First-principles data

When an N atom (bonded to 2 C and Si) of intact adsorbed SiMe3(NEt2) on Ru(0001)-(2×2) with 0.25 ML of O in hcp sites (θ = 0.99 nm⁻²) is calculated with r²SCAN+rVV10, the bond length N-C is 1.46 Å, the bond length N-Si is 1.74 Å and the height above the adsorbate-free surface's top heavy atom is 2.4 Å.
We ran r²SCAN+rVV10 on an N atom (in C2H8NOSi; bonded to 2 C and Si) of the adsorbed product of the step O-SiH(NMe2)2* + H2O → O-SiH(NMe2)(OH)* + HNMe2 (earlier: SiH(NMe2)3 binds at O-H and loses NMe2 as HNMe2) on amorphous SiO2 with 4.1 OH per nm² (coverage 0.69 per nm²) (remark: one small patch, and a learned potential made the glass; the surface is metastable, as it has a lower form; the product may have lower forms) and found that its bond length N-C is 1.45 Å, its bond length N-Si is 1.70 Å and its height above the adsorbate-free surface's top heavy atom is 2.0 Å.
When interstitial N in 3C-SiC (space group #216) (3C polytype, charge +2, C2v symmetry) is calculated with DFT (r2SCAN), the bond length N-C (at the defect) is 1.272 Å and the net spin moment is 1 μB.
We ran r²SCAN+rVV10 on an N atom (bonded to 2 C and In, and to Ga of the surface) of intact adsorbed In(NMe2)3 on InGaZnO4 (amorphous, bare surface) (θ = 0.86 nm⁻²) (remark: one small patch, and a learned potential made the glass) and found that its bond length N-C is 1.47 Å, its bond length N-In is 2.25 Å, its bond length N-Ga (to the surface) is 2.12 Å and its height above the adsorbate-free surface's top heavy atom is 0.1 Å.
When an N atom (bonded to 2 C and Si, and to Mo of the surface) of intact adsorbed SiMe3(NEt2) on adsorbate-free Mo (110) facet (θ = 0.89 nm⁻²) is calculated with r²SCAN+rVV10, the bond length N-C is 1.49 Å, the bond length N-Si is 1.82 Å, the bond length N-Mo (to the surface) is 2.62 Å and the height above the adsorbate-free surface's top heavy atom is 2.7 Å.
We ran r²SCAN+rVV10 on an N atom (in C9H17HfN2; bonded to 2 C and Hf, and to Si of the surface) of the adsorbed product of the step HfCp(NMe2)3 → Hf(C5H5)(NMe2)2* + NMe2* on bare Si(100), with buckled dimers (p(2×2)) (coverage 0.85 per nm²) (remark: the product may have lower forms) and found that its bond length N-C is 1.48 Å, its bond length N-Hf is 2.30 Å, its bond length N-Si (to the surface) is 1.87 Å and its height above the adsorbate-free surface's top heavy atom is 1.4 Å.
We ran r²SCAN+rVV10 on an N atom (bonded to 2 C and Hf; one of 2 alike) of intact adsorbed Hf(NMe2)4 on adsorbate-free Al (111) facet (θ = 0.91 nm⁻²) and found that its bond length N-C is 1.45 Å, its bond length N-Hf is 2.03 Å and its height above the adsorbate-free surface's top heavy atom is 4.0 Å.
When an N atom (bonded to C and W, and to Al of the surface) of intact adsorbed W(NtBu)2(NMe2)2 on clean (0001)-oriented α-Al2O3 surface (θ = 0.73 nm⁻²) is calculated with r²SCAN+rVV10, the bond length N-C is 1.50 Å, the bond length N-W is 1.88 Å, the bond length N-Al (to the surface) is 1.99 Å and the height above the adsorbate-free surface's top heavy atom is 2.2 Å.
When an N atom (in C6H18N3Sn; bonded to 2 C and Sn, and to Ir of the surface; one of 2 alike) of reacted Sn(NMe2)4 (split into C6H18N3Sn (on Ir) and C2H6N (on Ir)) on adsorbate-free Ir (111) facet (θ = 0.98 nm⁻²) is calculated with r²SCAN+rVV10 (remark: other products may be lower), the bond length N-C is 1.47 Å, the bond length N-Sn is 2.18 Å, the bond length N-Ir (to the surface) is 2.19 Å and the height above the adsorbate-free surface's top heavy atom is 2.3 Å.
We ran r²SCAN+rVV10 on an N atom (in C7H14HfN3; bonded to 2 C and Hf; accepting an H bond from N) of the adsorbed product of the step N-Hf(C5H5)(NMe2)2* + N2H4 → N-Hf(C5H5)(NMe2)(NHNH2)* + HNMe2 (earlier: HfCp(NMe2)3 binds at N-H and loses NMe2 as HNMe2) on β-Si3N4(0001) slab terminated by 6.0 NH2 and 6.0 NH per square nanometer of surface (θ = 0.67 nm⁻²) (remark: the product may have lower forms) and found that its bond length N-C is 1.45 Å, its bond length N-Hf is 2.08 Å, its hydrogen-bond length from H to its acceptor (accepted from N) is 2.25 Å and its height above the adsorbate-free surface's top heavy atom is 2.6 Å.
When an N atom (bonded to 2 C, and to Rh of the surface) of intact adsorbed pyridine on adsorbate-free Rh (111) facet (θ = 1.01 nm⁻²) is calculated with r²SCAN+rVV10, the bond length N-C is 1.39 Å, the bond length N-Rh (to the surface) is 2.09 Å and the height above the adsorbate-free surface's top heavy atom is 2.1 Å.
We ran r²SCAN+rVV10 on an N atom (in C2H6N; bonded to 2 C, and to Hf of the surface) of the adsorbed product of the step HfCp(NMe2)3 → Hf(C5H5)(NMe2)2* + NMe2* on bare, unpassivated (-111) surface of the monoclinic polymorph of HfO2 (θ = 0.76 nm⁻²) (remark: the product may have lower forms) and found that its bond length N-C is 1.45 Å, its bond length N-Hf (to the surface) is 2.08 Å and its height above the adsorbate-free surface's top heavy atom is 1.3 Å.
We ran r²SCAN+rVV10 on an N atom (bonded to 2 C and Ti, and to Ru of the surface; one of 2 alike) of intact adsorbed Ti(NMe2)4 on RuAl(110) (clean surface) (θ = 1.00 nm⁻²) and found that its bond length N-C is 1.47 Å, its bond length N-Ti is 2.06 Å, its bond length N-Ru (to the surface) is 2.18 Å and its height above the adsorbate-free surface's top heavy atom is 2.4 Å.
We ran r²SCAN+rVV10 on an N atom (bonded to 3 C, and to Si of the surface) of intact adsorbed NMe3 on bare CoSi2(111), ending in a Si-Co-Si trilayer (coverage 0.91 per nm²) and found that its bond length N-C is 1.48 Å, its bond length N-Si (to the surface) is 2.04 Å and its height above the adsorbate-free surface's top heavy atom is 2.1 Å.
When an N atom (in C6H18HfN3; bonded to 2 C and Hf; one of 3 alike) of the adsorbed product of the step O-H* + Hf(NMe2)4 → O-Hf(NMe2)3* + HNMe2 on AlN(10-10) with one OH adsorbed at each top-layer Al site and one H at each top-layer N site (θ = 1.08 nm⁻²) is calculated with r²SCAN+rVV10 (remark: the surface is metastable, as it has a lower form; the product may have lower forms), the bond length N-C is 1.45 Å, the bond length N-Hf is 2.08 Å and the height above the adsorbate-free surface's top heavy atom is 1.9 Å.
When an N atom (in C6H18HfN3; bonded to 2 C and Hf; one of 3 alike) of the adsorbed product of the step Ge-H* + Hf(NMe2)4 → Ge-Hf(NMe2)3* + HNMe2 on Ge(100)-(2×1) with two H atoms per dimer, one at each end (θ = 0.78 nm⁻²) is calculated with r²SCAN+rVV10 (remark: the product may have lower forms), the bond length N-C is 1.45 Å, the bond length N-Hf is 2.00 Å and the height above the adsorbate-free surface's top heavy atom is 3.5 Å.